First-principles data

Sc₂Ru₃Ir (R3̄m) by DFT (r2SCAN) → N(E) within ~0.2 eV of EF 0.829 states/eV per atom, G_Hill 63.00 GPa, Young's modulus (Voigt–Reuss–Hill average) 172.0 GPa, elastic constant C11 304.0 GPa, elastic constant C12 179.6 GPa, elastic constant C13 159.7 GPa
Ba₂LaNbO₆ (I4/m) by PET-OMAD-S (machine-learned potential) → lowest zone-centre optic mode frequency (negative when imaginary) -70.19 cm-1
Ag₂Zn (I4/mmm), (100)-plane biaxial strain: +1.2% by DFT-PBEsol → lowest zone-centre optic mode frequency (negative when imaginary) 87.86 cm-1
Hf2Si3Ge5 (R3m) by DFT (r2SCAN) → calculated minimum vertical band gap 0.485 eV
Ge6SiC (P3m1), +1.5% biaxial strain in the (0001) plane by HISS → volume 19.8 Å³ per atom
NbAg₄ (I4/m) by r2SCAN+SOC → formation energy 0.33 eV/atom
ZrInSi2 (P4/mmm) by r2SCAN-L → N(E) within ~0.2 eV of EF 0.594 states/eV per atom
Sn₆STe₅ (P3̄m1), 2 GPa by DFT (r2SCAN) → a 4.381 angstrom, length of lattice vector c 21.42 angstrom, ρ 6.447 g cm⁻³, mean nearest-neighbour (NN) spacing 3.080 angstrom, d_min(Te–first shell) 3.131 angstrom, longest Te bond length in the first coordination shell 3.135 angstrom
IrPtSi2 (Pmc21) by vdW-DF-cx → volume 14.8 Å³ per atom
GeBiTe₂Se (C2), (001)-plane biaxial strain: -0.5% by HSE06+D3(BJ) → volume 29.7 Å³ per atom
KNa2P (Pmmn) by hybrid DFT (HSE06) → longest P bond length in the first coordination shell 2.949 angstrom
CaScS₂ (P6₃/mmc), keeping the CaYS₂ lattice by LDA+SOC → N(E) within ~0.2 eV of EF 0.514 states/eV per atom